Simulation summary

crystal, space group, system, functional, remark, result
interstitial O near the interface of Hf0.5Zr0.5O2/SiO2 on Si(001), -, "0.9 Å into the amorphous SiO2 from interface 1, the upper (001) face of Si against SiO2, bonded to 2 Si at charge +1, bonded to 2 Si at charge -2", HSE06, one site in one model; one charge is only metastable; its rebonding leaves an atom further out short of a bond; the defect moves or rebonds away from this site; not converged with the cell's size; its depth differs with its charge; this method missed its lab check, transition level above valence band of Si (-1/-2) -1.29 eV; transition level below conduction band of Si (-1/-2) 2.41 eV; transition level above valence band of amorphous SiO2 (-1/-2) 2.61 eV; transition level below conduction band of amorphous SiO2 (-1/-2) 4.86 eV; transition level above valence band of amorphous Hf0.5Zr0.5O2 (-1/-2) 1.82 eV; transition level below conduction band of amorphous Hf0.5Zr0.5O2 (-1/-2) 3.49 eV
pristine Ta(110), -, "C atom (in CH3; bonded to 3 H, and to 3 Ta of the surface; one of 2 alike) of reacted InMe3 (split into CH3In (on Ta) and 2 × CH3 (on Ta)), adsorbed at a surface density of 0.81 × 10¹⁴ per cm²", r2SCAN on r2SCAN+rVV10 geometries, other products may be lower, "Bader charge of C (ground state) -0.67 e; Bader charge of C (with the core hole, counting its charge) -1.35 e; adsorbate's gain of Bader electrons with the core hole (which overstates the charge transfer) 0.57; range of the initial-state C 1s shifts over the like atoms (highest less lowest) 0.06 eV"
In on the Si site near the interface of HfO2 on Si(001), -, "depth 3.0 Å in the Si, upper (001) face against HfO2, interface 1", HISS, one site in one model; shallow levels aren't counted, stable charge with the Fermi level at the VBM of Si 1 e; stable charge with the Fermi level at the CBM of Si -1 e
one Mn adatom on the Al(111) surface biaxially compressed by 1.5%, -, -, RPBE, not checked against measurements, hopping diffusion barrier in the easiest direction 0.028 eV
TiSi (titanium monosilicide), "Pnma, No. 62", "Hf diffusion by exchange with a vacancy, Ti-site substitution plus Ti vacancy, b < c < a cell convention", RPBE on r2SCAN geometries, not checked against measurements, solute-vacancy binding energy (positive if they attract) 0.04 eV
"In-Ga-Zn oxide (amorphous, 4:1:1 metal atomic ratio)", -, "Ga atom (bonded to 5 O; 3.70 Å from the defect) at interstitial H (charge -1; as a hydroxyl; nearest metals In at 2.5 Å, In at 2.5 Å, Zn at 2.5 Å, In at 2.8 Å and In at 3.0 Å)", HSE06 on r2SCAN geometries, "such values missed their lab check; a learned potential made the glass; metals trap two of the electrons, and in HSE06 such forms are almost never as stable as charge +1; includes a lasting rearrangement of the glass; the sign means little, as η is near 1", quadrupole coupling C_Q of ⁷¹Ga -17.9 MHz
the reaction AlClI3* → AlI3* + Cl* on Al-terminated D023-ZrAl3(110), -, -, harmonic transition-state theory on RPBE//rev-vdW-DF2, an earlier saddle may be higher, "log10 of the forward rate constant in s⁻¹ (200 °C) 3.0; log10 of the forward rate constant in s⁻¹ (300 °C) 4.6; log10 of the forward rate constant in s⁻¹ (400 °C) 5.8; log10 of the backward rate constant in s⁻¹ (300 °C, per site at unit coverages) -3.4"
amorphous Y2Si2O7, -, "reaction Y-O + NH3 → Y-NH2 + H-O of one molecule with one Y-O bond, at one 2.26 Å bond picked for a low transition state and for a low product, with the attacked Y bonded to 8 O, and the leaving O to 1 Si and 2 Y at angles of 98° and 141° to the bond", r2SCAN+rVV10, not checked against measurements; a learned potential made the glass; other bonds change too; the search is unsure in glasses with a metal, energy of the molecule beside the bond before it reacts (relative to the free gas and the empty glass) -0.82 eV
clean RuAl(110), -, "ordered monolayer of the sulfonic acid C10H5F17O3S (R-SO3H → RSO3* + ½ H2, R = 1H,1H,2H,2H-perfluorodecyl), molecular coverage 3.19 nm⁻², 2 per periodic cell", optB88-vdW on rev-vdW-DF2 geometries, not checked against measurements; r2SCAN+rVV10's magnetism here may be an artefact, "reaction energy per molecule (from the uncoated surface and the gas, negative if favourable) -2.95 eV"
monoclinic hafnium(IV) oxide, "P2_1/c, No. 14", "complex formed by Ta at the Hf position and Y at the Hf position (Ta_Hf–Y_Hf), lowest formation energy configuration for each q", r²SCAN, not checked against measurements, relaxation volume (charge 0) 3.5 Å³; slope of the formation energy with tensile biaxial strain in the (001) plane (charge 0) -59 meV/%; slope of the formation energy with tensile strain under uniaxial stress along [100] (charge 0) -21 meV/%
the third transition state in the aqueous cleavage of the Ge-N bond of GeF3-NHGe(OH)3 (a cluster model of the oxidised surface of a nitride of Ge) by H2O2 (keeping its O-O bond), -, "3 further explicit waters, etchant at 1 mol/L, associative path; at this point: 2 H transfers", ωB97M-V/SMD//B3LYP-D4, -, Ge-N Wiberg bond order (bond to the leaving group) 0.68; intrinsic atomic orbital charge on the central Ge 1.83 e; intrinsic atomic orbital charge on the leaving N -1.01 e
Si-Ge bond breaking by HF(aq) in SiGe modeled as a SiH2(GeH3)-GeH3 cluster, -, "associative pathway, 6 additional explicit waters, etchant concentration 1 mol/L", ωB97M-V/SMD//B3LYP-D4, "this method missed its lab check; the change with temperature is unreliable; rough, as its top isn't a saddle; ωB97M-V's barriers for Ge and SiGe are far above those from measured etch rates", "Gibbs energy barrier at 80 °C (largest rise from the reactants or any minimum reached first) 96.5 kJ/mol; log10 of the Eyring rate per bond in s⁻¹ (80 °C, 1 mol/L of etchant) -1.4"
reaction CH4* → CH3* + H* on Ru/Si-terminated CsCl-type RuSi(110) precovered with 8.2 CH3 per nm², -, periodic surface cell of 0.97 square nanometres, harmonic transition-state theory on RPBE//rev-vdW-DF2, "the barrier may be too high, as the path starts above the reactants' lowest state; the surface itself rearranges; the layer rearranges into a higher form than its reference, and a lower one may exist", "log10 of the reaction probability per collision from the gas (300 °C, if the layer doesn't block it) -26.3"
rhombohedral dibismuth triselenide, -, "Br at the Se position (Br_Se), substitutional on Wyckoff letter c (multiplicity 6), bismuth coordination number 3, mean neighbour distance 2.85 Å", HSE06 + a hydrogenic model with r2SCAN's band mass, "spin-orbit coupling matters here, and is left out; this method missed its lab check", transition level above valence band (+1/0) 0.84 eV; transition level below conduction band (+1/0) 0.00 eV
"In-Ga-Zn oxide (amorphous, 1:4:1 metal atomic ratio)", -, "O atom (bonded to 3 Ga at 1.83 to 2.04 Å), undefected host, quenched structure no. 5", LAK on r2SCAN geometries, such values missed their lab check; a learned potential made the glass, quadrupole coupling C_Q of ¹⁷O 3.97 MHz
pristine Pt(111), -, "ordered monolayer of the sulfonic acid C6H6O3S (R-SO3H → RSO3* + ½ H2, R = phenyl), molecular coverage 5 nm⁻², 2 per periodic cell", rev-vdW-DF2, not checked against measurements; includes a rearrangement of the surface, "reaction energy per molecule (from the uncoated surface and the gas, negative if favourable) -0.77 eV; reaction energy per area (from the uncoated surface and the gas, negative if favourable) -3.9 eV/nm²"
HfC (hafnium(IV) carbide), "Fm-3m, No. 225", "Sc diffusion by exchange with a vacancy, on the Hf sublattice, in a pair with one Hf vacancy", PBEsol on r2SCAN geometries, the same calculation in r2SCAN missed its lab check; a lower path may be missing, activation energy of diffusion at a fixed vacancy concentration 5.03 eV
aqueous-phase OH⁻ + SiF3-SiH2CH3 step cleaving the Si-Si bond (cluster representation of carbon-doped silicon), -, "associative pathway, 3 additional explicit waters, etchant concentration 1 mol/L", PBE0-D3(BJ)/SMD//B3LYP-D4, this method missed its lab check; the change with temperature is unreliable, "log10 of the Eyring rate per bond in s⁻¹ (80 °C, 1 mol/L of etchant) -1.1"
bare Cu(110), -, "ordered monolayer of the amine C4H11N (R-NH2 → RNH2*, R = butyl), 5.58 molecules per nm², 1 per cell", optB88-vdW on rev-vdW-DF2 geometries, not checked against measurements; noisy by about 0.05 eV, work function of the uncoated surface 4.74 eV
isolated Nb adatom at a close-packed step edge of Ag(100), -, -, transition-state theory on r2SCAN+rVV10, "this method missed its lab check on barriers; the adatom is metastable, as it's lower once it enters or rearranges the surface", rate per path of descending the step by a hop (25 °C) 2.3e-05 s⁻¹; rate per path of descending the step by a hop (100 °C) 0.065 s⁻¹; rate per path of descending the step by a hop (250 °C) 560 s⁻¹; rate per path of descending the step by a hop (400 °C) 85000 s⁻¹
α-quartz silicon(IV) oxide, -, "complex formed by C at the O position and a Na interstitial defect (C_O–Na_i), charge 0, spin 1/2, about C1 symmetry, nucleus: Na with 4 O at 2.07 to 2.34 Å, part of the defect, 4.84 Å from the atom with the most spin", HSE06, the isotropic part lacks core polarization, isotropic ²³Na hyperfine coupling a -0.16 MHz; axial ²³Na hyperfine coupling b (A∥ = a + 2b) 0.16 MHz
(2×1)-reconstructed Si(100) surface with each dimer capped by one NH2 and one H and all NH2 on the same side of the row, -, "band of the wag of NH2 bonded to Si (3 modes per cell) at the reacting site before the step N-H* + SiMe3(NMe2) → N-SiMe3* + HNMe2, slab model with a cell area of 1.2 nm²", rev-vdW-DF2, -, harmonic wavenumber (intensity-weighted mean) 525 cm-1
"In-Ga-Zn oxide (amorphous, 1:2:1 metal atomic ratio)", -, "O atom (bonded to 1 In, 1 Ga and 1 Zn; 3.24 Å from the defect) at an O vacancy (charge 0; the missing O was bonded to 1 In and 2 Ga; nearest metals Ga at 1.6 Å, In at 1.9 Å, Ga at 2.4 Å, Zn at 2.8 Å and In at 3.6 Å)", HSE06 on r2SCAN geometries, such values missed their lab check; a learned potential made the glass, quadrupole coupling C_Q of ¹⁷O 6.64 MHz
bare monoclinic ZrO2(-111), -, "surface Zr atom (bonded to 6 O and H; 0.9 Å below the adsorbate-free surface's top heavy atom) beside intact adsorbed SiHCl3, coverage 0.75 per nm²", r2SCAN ΔSCF on r2SCAN+rVV10 geometries, "its lab check passed, but had no case like this; its calibration, in a metal, may not carry over; at best metastable, as a reacted form is lower; less sure for a transition metal in a compound", "core-level Zr 3d5/2 binding energy (from the vacuum level of the adsorbate-free surface, calibrated to one measured line) 186.44 eV"
a single S adatom on bare TiC(100), -, -, r2SCAN+rVV10, -, distance to the nearest C atom (at its lowest site) 1.75 Å; height above the clean surface's outermost atom (at its lowest site) 1.62 Å; Bader charge (at its lowest site) -0.45 e; magnitude of its Hirshfeld spin moment (at its lowest site) 0.00 μB
non-crystalline InGaZnO4, -, "Zn atom (neighbours O at 1.91, 1.97, 1.98 and 2.02 Å; nearest metal Zn at 2.98 Å; 3.57 Å from the defect) at an O vacancy holding one H (charge 0; as H on metal; the missing O was bonded to 2 Ga and 2 Zn; nearest metals Zn at 1.7 Å, Zn at 2.0 Å, Ga at 2.2 Å, Ga at 2.4 Å and Zn at 3.4 Å)", r²SCAN, a learned potential made the glass; this form is never the stable one in HSE06, net s spin on the atom (in its PAW sphere) 0.003 electrons; net p spin on the atom (in its PAW sphere) 0.004 electrons; net d spin on the atom (in its PAW sphere) 0.003 electrons
the transition state of the gas-phase insertion TaH3Cp2 + SiF2 → TaH2(SiHF2)Cp2, -, singlet path, ωB97X-D3(BJ), -, Ta-H distance (breaking bond) 1.82 Å; Ta-H Mayer bond order (breaking bond) 0.52; Ta-Si distance (forming bond) 2.86 Å; Ta-Si Mayer bond order (forming bond) 0.78; Si-H distance (forming bond) 1.78 Å; Si-H Mayer bond order (forming bond) 0.39
interstitial hydrogen in amorphous indium gallium tin oxide (In:Ga:Sn = 4:1:1), -, "155-atom cell, configuration 4, Fermi energy at the conduction band edge, ½H2 reference", HSE06 (relaxed in HSE06), a learned potential made the glass; not checked against measurements; includes a lasting rearrangement of the glass, "formation energy at the most stable site (charge -1, as a hydroxyl beside two trapped electrons) 0.48 eV"
Ta2C, P-3m1, "Ge migration by the vacancy mechanism, on Ta's site, paired with a vacancy of Ta", optB86b-vdW on r2SCAN geometries, not checked against measurements, solute-vacancy binding energy (positive if they attract) 1.52 eV
silicon (space group Fd-3m) with a substitutional magnesium concentration of 1.5×10²¹ atoms/cm³ (3.12 at.%), -, "ordered array of charge-neutral dopants, undoped r2SCAN cell parameters, dopant point group -43m", r²SCAN, not checked against measurements, mean nearest-neighbor distance of Mg 2.550 Å; displacement of Mg from the lattice site 0.00 Å; mean nearest-neighbor distance of the replaced atom in the undoped host 2.357 Å
β-trisilicon tetranitride, "P6_3/m, No. 176", "complex formed by Mg at the Si position and antisite Si on the N sublattice (Mg_Si–Si_N), 3-coordinate N site, mean N–Si bond length 1.73 Å, spin-only moments 1 μB (charge +2) and 0 μB (charge +1), charge +2 in a higher-lying local minimum", DD-r2SCAN, such values missed their lab check, vertical emission energy if radiative (electron capture at charge +2) 3.53 eV; vertical photoionization energy (electron release from charge +1) 5.97 eV; vertical emission energy if radiative (hole capture at charge +1) 0.98 eV; vertical photoionization energy (hole release from charge +2) 3.43 eV
GaAs (gallium monoarsenide), -, "Ta interstitial defect (Ta_i), charge +1, spin 1, about C3v symmetry, nucleus: As with 4 Ga at 2.47 to 2.55 Å and 1 Ta at 2.83 Å, 2.83 Å from the atom with the most spin, mean of 3 alike", HSE06, the isotropic part lacks core polarization; in a test radical the isotropic part was over 25% off the all-electron value, principal ⁷⁵As hyperfine value (smallest in size) -14.7 MHz; principal ⁷⁵As hyperfine value (middle in size) -20.4 MHz; principal ⁷⁵As hyperfine value (largest in size) 32.0 MHz